Computed values

[LDA] CoPtCu₁₀ (C2/m), 1.5 GPa: density of electronic states g(E) within roughly 0.4 eV on either side of the Fermi level = 0.599 states/eV per atom, spin polarization ratio near the Fermi energy = -41.93 %, maximum atom-resolved spin moment = 1.156 μ_B
[MVS] Fe₂Co₂NiPt₃ (Fmmm): density of electronic states g(E) within roughly 0.4 eV on either side of the Fermi level = 0.655 states/eV per atom, spin polarization ratio near the Fermi energy = -62.39 %, maximum atom-resolved spin moment = 3.222 μ_B
[rev-vdW-DF2] Ba₅Ga (P4/mmm): density of electronic states g(E) within roughly 0.4 eV on either side of the Fermi level = 1.289 states/eV per atom
[AM05] FeCd3Se4 (P-42m): density of electronic states g(E) within roughly 0.4 eV on either side of the Fermi level = 0.386 states/eV per atom, maximum atom-resolved spin moment = 3.163 μ_B
[HSE06] In (R-3m): density of electronic states g(E) within roughly 0.4 eV on either side of the Fermi level = 0.335 states/eV per atom
[LDA] Cr₃WSb₈ (P422): density of electronic states g(E) within roughly 0.4 eV on either side of the Fermi level = 0.723 states/eV per atom, spin polarization ratio near the Fermi energy = 19.40 %, maximum atom-resolved spin moment = 2.872 μ_B
[HSE06] CoRh₃S₈ (R-3m): density of electronic states g(E) within roughly 0.4 eV on either side of the Fermi level = 0.530 states/eV per atom
[r2SCAN] Y₂HfZrSb₂ (Immm): density of electronic states g(E) within roughly 0.4 eV on either side of the Fermi level = 0.904 states/eV per atom, max. Γ phonon freq. (computed cell) = 211.1 cm^-1, mixing enthalpy with respect to I4/mmm YZrSb and I4/mmm YHfSb = -0.093 meV/atom
[r2SCAN] Ba₂Sr₂InGa₃Al₄ (I4mm), shear strain of +4.5% between the [110] and [001] directions: density of electronic states g(E) within roughly 0.4 eV on either side of the Fermi level = 0.290 states/eV per atom, E_strain = 4.483 meV/atom, shear stress = 1.155 GPa
[r²SCAN+rVV10] Ca10CuAg (I4/mmm), +1.2% biaxial strain in the (110) plane: density of electronic states g(E) within roughly 0.4 eV on either side of the Fermi level = 0.975 states/eV per atom, E_strain = 1.623 meV/atom, average in-plane normal stress (+ tensile, − compressive) = 0.571 GPa
[HSE06] SrPd₅ (P6/mmm): density of electronic states g(E) within roughly 0.4 eV on either side of the Fermi level = 0.606 states/eV per atom, max. Γ phonon freq. (computed cell) = 235.7 cm^-1
[PBEsol] Rh₃Cu₆InSn₂ (C2/m), shear strain of +4.5% between the [010] and [100] directions: density of electronic states g(E) within roughly 0.4 eV on either side of the Fermi level = 0.369 states/eV per atom, E_strain = 6.494 meV/atom, shear stress = 3.293 GPa